* trigonal Al3 As6 Ga1 In2 in P31m, neutral indium on the aluminum site (InAl), pure-element reservoirs, 36-atom supercell: DFT-r2SCAN defect formation energy 0.47 eV
* cubic Cu1 Zn7 Zr8 in Fd-3m, long dopant–dopant distance: HISS density of states within about 0.4 eV of the Fermi level 0.437 states/eV per atom
* tetragonal ordered Ba0.5Sr0.5RuO3 in I-42m, (100) face, thickness t = 5.6 Å: DFT-HSE06 (remark: doubtful) electron affinity 3.60 eV
* tetragonal Nb1 Pd1 Zr2 in P4/mmm: DFT-PBEsol bulk modulus 142 GPa
* Ag2AsSe3 in Imm2: PET-OMAD-S (machine-learned potential) energy of formation -0.04 eV/atom
* rhombohedral Ag1 Al3 Ti1 in R3m, neutral aluminum on the titanium site (AlTi), pure-element reservoirs, 35-atom supercell: SOGGA11 (remark: doubtful: it includes the strain energy of another functional's geometry) defect formation energy -0.20 eV
* hexagonal Se4 Ti3 in P63/m, iridium incorporated on the titanium sublattice (IrTi), 1 out of 12: DFT-PBEsol density of states within about 0.4 eV of the Fermi level 0.634 states/eV per atom
* trigonal ordered PtS1.6Se0.4 in P-3m1, bromine incorporated on the selenium sublattice (BrSe), 1 out of 6: DFT-r2SCAN (remark: doubtful: it includes the strain energy of another functional's geometry) substitution energy 0.57 eV